First-principles data

At the r²SCAN level, melt-quenched amorphous aluminum germanium niobium oxide (Al$_{0.74}$Ge$_{0.15}$Nb$_{0.11}$O$_{1.685}$) (remark: a learned potential made the glass) shows a static relative permittivity ε$_r$ of 9.36.

At the r²SCAN level, amorphous Al52Zr20Si19Mg9 oxide (remark: a learned potential made the glass) shows a static relative permittivity ε$_r$ of 9.60.

At the r²SCAN level, amorphous Si75Al19Ca6 oxynitride with 65% N (remark: a learned potential made the glass) shows a static relative permittivity ε$_r$ of 8.39.

At the r²SCAN level, melt-quenched amorphous HfMgSiON (24.1 at.% Hf, 8.4 at.% Mg, 5.7 at.% Si, 48.7 at.% O and 13 at.% N) (remark: a learned potential made the glass) shows a static relative permittivity ε$_r$ of 16.3.

At the r²SCAN level, melt-quenched amorphous aluminum hafnium magnesium oxide (Al$_{0.39}$Hf$_{0.37}$Mg$_{0.24}$O$_{1.565}$) (remark: a learned potential made the glass) shows a static relative permittivity ε$_r$ of 13.4.

At the r²SCAN level, melt-quenched amorphous HfSiLaON (15.6 at.% Hf, 14.5 at.% Si, 6.2 at.% La, 52.3 at.% O and 11.5 at.% N) (remark: a learned potential made the glass) shows a static relative permittivity ε$_r$ of 14.1.

According to r²SCAN, amorphous Al74Mg18Ba8 oxynitride with 13% N (remark: a learned potential made the glass) has a static relative permittivity ε$_r$ of 9.65.

According to r²SCAN, amorphous Ge21Sb10Se60Te9 (remark: a learned potential made the glass) has a static relative permittivity ε$_r$ of 11.5.

According to r²SCAN, melt-quenched amorphous HfZrON (23.5 at.% Hf, 11.1 at.% Zr, 58.3 at.% O and 7.2 at.% N) (remark: a learned potential made the glass) has a static relative permittivity ε$_r$ of 22.6.

According to r²SCAN, melt-quenched amorphous silicon aluminum phosphorus oxide (Si$_{0.58}$Al$_{0.36}$P$_{0.06}$O$_{1.85}$) (remark: a learned potential made the glass) has a static relative permittivity ε$_r$ of 4.62.

At the r²SCAN level, melt-quenched amorphous SiLaON (26.4 at.% Si, 13 at.% La, 36.9 at.% O and 23.6 at.% N) (remark: a learned potential made the glass) shows a static relative permittivity ε$_r$ of 13.4.

According to r²SCAN, amorphous As40Si29Te31 (remark: a learned potential made the glass) has a static relative permittivity ε$_r$ of 14.3.